tetragonal ordered In0.25Sc0.5Al0.25N (P-4m2) was studied in DFT (PBEsol), where its lowest optical phonon frequency at Γ (imaginary shown as negative) equals 101.6 cm^-1.
orthorhombic Al6P5As (C222) was studied in PET-OMat-S (machine-learned potential), where its lowest optical phonon frequency at Γ (imaginary shown as negative) equals 111.1 cm^-1.
Within DFT (PBEsol), orthorhombic nickel monosilicide (Pmmn) (uniaxially strained by -1.5% along [001]) is found to have a lowest optical phonon frequency at Γ (imaginary shown as negative) of 183.7 cm^-1.
Within MACE-MPA-0+D3(BJ) (machine-learned potential), cubic NaLaSn2O6 (Fm-3m) is found to have a lowest optical phonon frequency at Γ (imaginary shown as negative) of -243.4 cm^-1.
orthorhombic ordered Cd0.25Zn0.75S (Amm2) was studied in DFT (PBEsol), where its lowest optical phonon frequency at Γ (imaginary shown as negative) equals 20.47 cm^-1.
monoclinic ScVMo2 (P2/m) (biaxially strained by +3% in the (010) plane, cell otherwise fixed) was studied in DFT (PBEsol), where its lowest optical phonon frequency at Γ (imaginary shown as negative) equals 79.32 cm^-1.
Within DFT (PBE), an atomically thin sheet of ReSeTe (with the lattice vectors of WSeTe) is found to have a lowest optical phonon frequency at Γ (imaginary shown as negative) of 90.88 cm^-1.
monoclinic Ta3SbO10 (Pm) was studied in MACE-MPA-0+D3(BJ) (machine-learned potential), where its lowest optical phonon frequency at Γ (imaginary shown as negative) equals 15.48 cm^-1.
Within AM05, rhombohedral zinc germanium nitride (R3m) is found to have a lowest optical phonon frequency at Γ (imaginary shown as negative) of 115.6 cm^-1.
orthorhombic PTaO4 (Cmmm) (uniaxial ε_[010] = +3%, ε⊥ = 0) was studied in DFT (PBEsol), where its lowest optical phonon frequency at Γ (imaginary shown as negative) equals 170.3 cm^-1.
Within DFT (PBE), trigonal ordered K1.5Na0.5CrO4 (P-3m1) (uniaxially strained by -2% along [0001]) is found to have a lowest optical phonon frequency at Γ (imaginary shown as negative) of 29.37 cm^-1, an average ε∞ of 2.741, an orientationally averaged refractive index in the long-wavelength limit of 1.656 and a double refraction (ne − no) of 0.016. Experimentally, unstrained K1.5Na0.5CrO4 (P-3m1) has a refractive index of 1.736 (at 589 nm, greatest principal value).
Within PET-MAD-S 1.6 (machine-learned potential), an atomically thin sheet of ordered WSe1.5S0.5 is found to have a lowest optical phonon frequency at Γ (imaginary shown as negative) of 107.0 cm^-1.
Within PET-MAD-S 1.6 (machine-learned potential), rhombohedral Ag4AsH (R-3m) is found to have a lowest optical phonon frequency at Γ (imaginary shown as negative) of -522.3 cm^-1.
trigonal BaAuInAs2 (P3m1) (uniaxially strained by -1.5% along [0001]) was studied in DFT (PBEsol), where its lowest optical phonon frequency at Γ (imaginary shown as negative) equals 38.56 cm^-1.
Within PET-OMat-S (machine-learned potential), trigonal Mg2Hg4S3Te3 (P3m1) is found to have a lowest optical phonon frequency at Γ (imaginary shown as negative) of 14.49 cm^-1.
In4Te2SeS (P3m1) was studied in SevenNet-l3i5+D3(BJ) (machine-learned potential), where its lowest optical phonon frequency at Γ (imaginary shown as negative) equals 16.40 cm^-1.
MgHgS2 (R3m) was studied in DFT (PBEsol), where its lowest optical phonon frequency at Γ (imaginary shown as negative) equals 42.83 cm^-1.
Within SevenNet-0+D3(BJ) (machine-learned potential), trigonal ordered In0.25Ga0.75Se (P3m1) is found to have a lowest optical phonon frequency at Γ (imaginary shown as negative) of 18.45 cm^-1.
Within SevenNet-l3i5 (machine-learned potential), trigonal CSi3O8 (P3m1) is found to have a lowest optical phonon frequency at Γ (imaginary shown as negative) of -208.8 cm^-1.
Cd3ZnSe3Te (P3m1) was studied in DFT (PBEsol), where its lowest optical phonon frequency at Γ (imaginary shown as negative) equals 25.26 cm^-1.
Within DFT (PBE), tetragonal ordered Ga0.5Al0.5P (P-4m2) (uniaxially strained by +0.8% along [100]) is found to have a lowest optical phonon frequency at Γ (imaginary shown as negative) of 123.0 cm^-1, an average ε∞ of 9.363 and an orientationally averaged refractive index in the long-wavelength limit of 3.060.
YH2F (P4/mmm) was studied in PET-MAD-S 1.6 (machine-learned potential), where its lowest optical phonon frequency at Γ (imaginary shown as negative) equals -29.46 cm^-1.
Within SevenNet-l3i5 (machine-learned potential), cubic InCoO3 (Pm-3m) is found to have a lowest optical phonon frequency at Γ (imaginary shown as negative) of -168.7 cm^-1.
monoclinic ordered YTa0.5Nb0.5O4 (C2) was studied in SevenNet-l3i5 (machine-learned potential), where its lowest optical phonon frequency at Γ (imaginary shown as negative) equals 111.3 cm^-1.